Computed values

Task: estimate the CCSD(T)//ωB97X-D3(BJ) result for the process e⁻ + C2F5CN → C2F5⁻ + CN (DEA, gas phase) (parent molecule: pentafluoropropionitrile) (remark: not checked against measurements).
Answer: thermochemical reaction threshold ΔE(0 K) 2.82 eV

Task: estimate the r2SCAN+rVV10 result for the reaction O-H* + SiPh(OMe)3 → O-SiPh(OMe)2* + MeOH (first ligand exchange) on α-cristobalite SiO2(101) terminated by 4.9 non-geminal single silanol groups per nm² (slab model with a 1.63 nm² lateral cell).
Answer: Bader charge of reacting Si (TS) 3.24 e